Simulation summary

α-cristobalite SiO2(101) surface with 4.9 single silanol groups/nm², reaction O-Si(OMe)3* + H2O → O-Si(OH)(OMe)2* + MeOH (co-reactant's ligand exchange; following O-H* + Si(OMe)4 → O-Si(OMe)3* + MeOH; the grafted Si is bonded to one O of the surface), 1.63 nm² cell
functional: HSE06-D3(BJ)//r2SCAN+rVV10 with a CCSD(T) cluster correction
remark: not checked against measurements
adsorption energy before reaction (negative if bound): -0.75 eV
reaction energy (from the separated reactants to the separated products): 0.22 eV
reaction energy (from the separated reactants to the adsorbed products, before desorption): -0.39 eV
desorption energy of the gaseous product: 0.61 eV

H/Ge(111) at a coverage of one H on every top-layer Ge atom, etch step (*Ge)SiI3 + H(g) → *Ge• + SiHI3(g) (H• breaking the last Si-Ge back bond, from the Si side), 1.25 nm² cell
functional: RPBE//r2SCAN+rVV10
remark: not checked against measurements
adsorption energy before reaction (negative if bound): 0.08 eV
reaction energy (from the separated reactants to the separated products): -1.94 eV
reaction energy (from the separated reactants to the adsorbed products, before desorption): -1.73 eV
desorption energy of the gaseous product: -0.21 eV

Si(111), with one F on each top Si atom, etch step ClF(g) → Cl (on the site's own Si) + F (on the site's own Si), with the surface's Si-Si (the named bond) and Si-F parted, and Si-F formed (the first reaction of ClF near the Si-Si back bond of (*Si)3SiF), 1.15 nm² cell
functional: HSE06-D3(BJ)//r2SCAN+rVV10
remark: not checked against measurements
adsorption energy before reaction (negative if bound): -0.09 eV
reaction energy (from the separated reactants to the product): -3.70 eV

β-Si3N4(0001) terminated with 6.0 NH2 and 6.0 NH groups per nm², reaction N-H* + AlH3(NMe3) → N-AlH2(NMe3)* + H2 (first ligand exchange), 1.50 nm² cell
functional: HSE06-D3(BJ)//r2SCAN+rVV10 with a CCSD(T) cluster correction
remark: not checked against measurements
adsorption energy before reaction (negative if bound): -0.85 eV
reaction energy (from the separated reactants to the separated products): -1.18 eV
reaction energy (from the separated reactants to the adsorbed products, before desorption): -1.24 eV
desorption energy of the gaseous product: 0.06 eV